First-principles data

a single ruthenium adatom on Ta(110) whose surface layer is a quarter Ni was studied in DFT (PBEsol) (remark: the added element's arrangement is assumed), where its minimum adatom–Ta distance in the ground-state adsorption geometry equals 2.39 Å, its zad − z_top(clean) at the lowest-energy site equals 1.21 Å, its Bader charge at the lowest-energy site equals -0.84 e and its absolute Hirshfeld spin moment of the adatom at its most stable site equals 0.00 μB.